DFT results

We ran DFT-r2SCAN on the (11-20) surface of SrCaAg2As2 [P-3m1] (4.5 Å film) and found that its mean distance to the closest neighbouring atom is 2.761 angstrom, its separation of the film's two opposite outermost atomic planes is 2.642 angstrom and its shortest interatomic contact is 2.647 angstrom.
When the (100) surface of PdZn3 [I4/mmm] (9.2 Å film) is calculated with DFT-r2SCAN, the mean distance to the closest neighbouring atom is 2.611 angstrom, the separation of the film's two opposite outermost atomic planes is 7.495 angstrom and the shortest interatomic contact is 2.546 angstrom.
When the (001) TaRh surface [P2/m, monoclinic] (4.5 Å film) is calculated with DFT-r2SCAN, the mean distance to the closest neighbouring atom is 2.622 angstrom, the separation of the film's two opposite outermost atomic planes is 2.608 angstrom and the shortest interatomic contact is 2.622 angstrom.
We ran DFT-r2SCAN on the (100) surface of WPd3 [I4/mmm] (5.8 Å film) and found that its mean distance to the closest neighbouring atom is 2.659 angstrom, its separation of the film's two opposite outermost atomic planes is 3.938 angstrom and its shortest interatomic contact is 2.630 angstrom.
When the (11-20) potassium bismuth disulfide surface [P-3m1, trigonal] (8.1 Å film) is calculated with DFT-HSE06, the mean distance to the closest neighbouring atom is 2.712 angstrom, the separation of the film's two opposite outermost atomic planes is 6.566 angstrom and the shortest interatomic contact is 2.540 angstrom.
We ran r2SCAN+D3(BJ) on a sheet of AsP3 [Cm] (3 layers) and found that its mean distance to the closest neighbouring atom is 2.274 angstrom, its thickness d from the bottommost to the topmost atom is 10.61 angstrom and its mean spacing of neighbouring layers is 4.638 angstrom.
When the (0001) surface of Ba3IrC3N3 [P63/m] (11.4 Å film) is calculated with DFT-r2SCAN, the mean distance to the closest neighbouring atom is 1.760 angstrom, the separation of the film's two opposite outermost atomic planes is 8.674 angstrom and the shortest interatomic contact is 1.233 angstrom.
We ran DFT-r2SCAN on the (11-20) Sc4Ir3Ag surface [R-3m, rhombohedral] (11.4 Å film) and found that its mean distance to the closest neighbouring atom is 2.718 angstrom, its separation of the film's two opposite outermost atomic planes is 9.413 angstrom and its shortest interatomic contact is 2.571 angstrom.